dimerized Si(100)-(2×1) slab bearing one OH per dimer along one side of the row and one H per dimer along the other, methoxo(methyl)bis(methylcyclopentadienyl)hafnium adsorbed, 1.18 nm² cell; transition-state theory on rev-vdW-DF2//r²SCAN+rVV10 (remark: not checked against measurements); Arrhenius activation energy of molecular desorption (250 °C): 0.86 eV; log10 of the rate constant of molecular desorption in s⁻¹ (150 °C): 9.9; log10 of the rate constant of molecular desorption in s⁻¹ (250 °C): 11.9
pristine NiSi(010) in the Pnma setting, where b is the smallest lattice parameter, tricarbonyl(2,3-dimethylbutadiene)ruthenium adsorbed, 1.13 nm² cell; transition-state theory on optB88-vdW//r²SCAN+rVV10 (remark: not checked against measurements; a lower, reacted state exists; includes a rearrangement of the surface; the slab has a lower form); Arrhenius activation energy of molecular desorption (250 °C): 1.80 eV; log10 of the rate constant of molecular desorption in s⁻¹ (150 °C): 0.3; log10 of the rate constant of molecular desorption in s⁻¹ (250 °C): 4.4; log10 of the rate constant of molecular desorption in s⁻¹ (350 °C): 7.1; log10 of the rate constant of molecular desorption in s⁻¹ (450 °C): 9.1